| compound | space group | case | method | result |
|---|---|---|---|---|
| Pt₃Li | R3̄m | - | r2SCAN meta-GGA | a 5.442 angstrom; c-axis lattice parameter 6.679 angstrom; density ρ 17.22 g/cm³; mean distance to the closest neighbouring atom 2.721 angstrom; average distance from Li to its 12 nearest neighbors 2.723 angstrom |
| Sr₂ZnTeO₆ | C2/m | indium at the zinc position, on 1 of 4 sublattice sites | r2SCAN meta-GGA | a 9.812 angstrom; lattice parameter b 5.666 angstrom; c-axis lattice parameter 5.722 angstrom; average distance from the dopant site to its 6 nearest neighbors 2.129 angstrom; volumetric strain based on volume per atom 3.063 % |
| Ru₂GeSi | Fm3̄m | - | r2SCAN meta-GGA | a 5.925 angstrom |
| Rb2CuBr3 | Pnma | - | r2SCAN meta-GGA | a 13.17 angstrom; lattice parameter b 4.401 angstrom; c-axis lattice parameter 13.65 angstrom |